DFT results

We ran LDA on the (001) surface plane of marcasite FeTe2 [Pnnm] (11.5 Å thick) (remark: doubtful) and found that its mean density of states in a window of roughly ±0.2 eV centred on E_F is 0.806 states/eV per atom.
We ran PBE on monoclinic Hf4AgIn [C2/m] and found that its mean density of states in a window of roughly ±0.2 eV centred on E_F is 0.528 states/eV per atom.